Task: estimate the ωB97X-D3(BJ) result for gaseous GeMe3(vinyl) (name: trimethyl(vinyl)germane).
Answer: zero-point energy 4.161 eV

Q: What does ωB97X-D3(BJ) give for gaseous AlMe(SMe) (name: (methanethiolato)(methyl)aluminium)?
A: The zero-point energy is 2.033 eV.

Task: estimate the ωB97X-D3(BJ) result for gaseous Se(NMe2)(OH)⁺ (doublet, cation of: (dimethylamido)(hydroxo)selenium).
Answer: zero-point energy 2.635 eV

Q: What does ωB97X-D3(BJ) give for gaseous Rh(Me-amd)(CO)⁺ (doublet, cation of: carbonyl(N,N'-dimethylacetamidinato)rhodium)?
A: The zero-point energy is 3.817 eV.

Task: estimate the ωB97X-D3(BJ) result for gaseous SeH(tBu)⁻ (doublet, in loosely held pieces, anion of: (tert-butyl)hydridoselenium) (remark: the ion is at best metastable).
Answer: zero-point energy 3.365 eV

Task: estimate the ωB97X-D3(BJ) result for gaseous SnCl(NMe2)2⁻ (singlet, anion of: chlorobis(dimethylamido)tin).
Answer: zero-point energy 4.429 eV

Q: What does ωB97X-D3(BJ) give for gaseous ZrCl2Br⁻ (singlet, anion of: bromodichlorozirconium) (remark: a ground state's spin is unsure)?
A: The zero-point energy is 0.067 eV.

Q: What does ωB97X-D3(BJ) give for gaseous HfCl3(OSiH3)⁻ (doublet, anion of: trichloro(siloxo)hafnium)?
A: The zero-point energy is 0.871 eV.

Task: estimate the ωB97X-D3(BJ) result for gaseous P(NMe2)2⁺ (singlet, cation of: bis(dimethylamido)phosphorus).
Answer: zero-point energy 4.618 eV

Q: What does ωB97X-D3(BJ) give for gaseous MnBr3 (name: manganese tribromide)?
A: The zero-point energy is 0.071 eV.

Task: estimate the ωB97X-D3(BJ) result for gaseous RhH2F (name: fluorodihydridorhodium) (remark: a species has a lower, rearranged form).
Answer: zero-point energy 0.452 eV

Q: What does ωB97X-D3(BJ) give for gaseous TeCl2 (name: tellurium dichloride)?
A: The zero-point energy is 0.058 eV.

Task: estimate the ωB97X-D3(BJ) result for gaseous Zr(vinyl)4⁻ (doublet, anion of: tetravinylzirconium).
Answer: zero-point energy 4.354 eV

Q: What does ωB97X-D3(BJ) give for gaseous OsCl3⁺ (triplet, cation of: osmium trichloride)?
A: The zero-point energy is 0.114 eV.

Task: estimate the ωB97X-D3(BJ) result for gaseous ZrH(NHMe)3 (name: hydridotris(methylamido)zirconium).
Answer: zero-point energy 4.546 eV

Q: What does ωB97X-D3(BJ) give for gaseous CF3O (name: trifluoromethoxy radical)?
A: The zero-point energy is 0.441 eV, the lowest harmonic wavenumber is 263 cm-1 and the highest harmonic wavenumber is 1287 cm-1.